Simulation summary

trigonal Cs3LaO8V2 (space group P-3m1, #164) | HSE06 | theoretical least direct gap: 5.08 eV
monoclinic Ge2O6Sn (space group C2/c, #15) | HSE06 | theoretical least direct gap: 4.36 eV | theoretical band gap with spin-orbit coupling: 4.30 eV | density: 4.95 g/cm³ | energy above competing phases: 48 meV/atom